Calculated properties

MoAs (P4/nmm) by PBEsol → lowest optical phonon at the zone centre (negative if imaginary) 137.2 cm⁻¹, resistivity from phonons at 300 K (in the basal plane) 21.32 μΩ cm, resistivity from phonons at 300 K (along c) 23.29 μΩ cm, electron-phonon coupling constant λ 0.605, electrons' mean free path at 300 K 4.438 nm
TiSi2C3 (I-4m2), -0.75% uniaxial strain along [001] by r²SCAN → lattice constant a 3.158 Å, lattice constant c 13.51 Å, density 3.452 g/cm³, mean distance to the nearest neighbour 1.916 Å, shortest distance from Ti to its first shell of neighbours 2.019 Å, longest distance from Ti to its first shell of neighbours 2.019 Å
NaGaGeSe₄ (I4̄, no. 82) by vdW-DF3-opt2 → volume 27.1 Å³ per atom
Cs₆OSe₂ (P3̄m1, no. 164) by r²SCAN → static dielectric constant 14.4